Simulation summary

With r²SCAN-L, we obtain for Co3Ag3Cu (R3m) an average DOS within approximately ±0.4 eV of the Fermi level of 0.664 states/eV per atom, a DOS spin polarization near EF of -58.37 % and a max. atomic spin moment ms of 1.831 Bohr magnetons.
Calculations on WAl3 (Fmmm) with r2SCAN yield an average DOS within approximately ±0.4 eV of the Fermi level of 0.613 states/eV per atom.
Calculations on a neutral native nitrogen interstitial in HfZr3V2N6 (P-1) (24 atoms/cell) with HSE06 yield an average DOS within approximately ±0.4 eV of the Fermi level of 0.204 states/eV per atom.
With HSE06, we obtain for In5Te2Se2S (R3m) an average DOS within approximately ±0.4 eV of the Fermi level of 0.288 states/eV per atom.
With r2SCAN, we obtain for a neutral interstitial hydrogen atom in La2Ni3AuAs4 (P-4m2) (30 atoms/cell) an average DOS within approximately ±0.4 eV of the Fermi level of 0.417 states/eV per atom.
Calculations on Al substituting for Co (next to 4 B, 2 Co and 9 Fe) in Fe3Co4NiB4 (Amm2) (1 in 12) with PBEsol yield an average DOS within approximately ±0.4 eV of the Fermi level of 0.935 states/eV per atom, a DOS spin polarization near EF of -30.98 %, a net spin magnetisation per cell of 23.37 Bohr magnetons and a max. atomic spin moment ms of 1.740 Bohr magnetons.
Calculations on RuPtCuAl (Pmmm) with BEEF-vdW yield an average DOS within approximately ±0.4 eV of the Fermi level of 0.777 states/eV per atom.
Calculations on V6CrGe (Pm-3) with AM05 yield an average DOS within approximately ±0.4 eV of the Fermi level of 0.963 states/eV per atom.
Calculations on bromine on the tellurium site in Co2AuTe4 (I41/amd) (on 1 of 16 sublattice sites) with WC yield an average DOS within approximately ±0.4 eV of the Fermi level of 0.516 states/eV per atom.
With HSE06, we obtain for a neutral vacant zinc site in WPd6Zn (P4/mmm) (32 atoms/cell) an average DOS within approximately ±0.4 eV of the Fermi level of 0.254 states/eV per atom.
With PBEsol, we obtain for As substituting for Sn (next to 6 Au, 2 In and 2 Pd) in PdAu4InSn2 (Pm) (1 in 8) an average DOS within approximately ±0.4 eV of the Fermi level of 0.341 states/eV per atom.
With OFR2, we obtain for Pt6CuIn (P4/mmm) (remark: doubtful: the average over energy may be far from the value at the Fermi level itself, and can even change the other way) an average DOS within approximately ±0.4 eV of the Fermi level of 0.833 states/eV per atom.
With r2SCAN, we obtain for Ti substituting for W (next to 2 Mo, 4 Pt and 6 W) in W3Mo3Pt2 (P4mm) (1 in 12) an average DOS within approximately ±0.4 eV of the Fermi level of 0.803 states/eV per atom.
Calculations on niggliite (PtSn) with AM05 yield an average DOS within approximately ±0.4 eV of the Fermi level of 0.375 states/eV per atom.
With HSE06, we obtain for tin on the indium site in Pd2InSb (P-6m2) (on 1 of 8 sublattice sites) an average DOS within approximately ±0.4 eV of the Fermi level of 0.406 states/eV per atom.
With HSE06, we obtain for La3Ru2 (R-3c) an average DOS within approximately ±0.4 eV of the Fermi level of 0.439 states/eV per atom.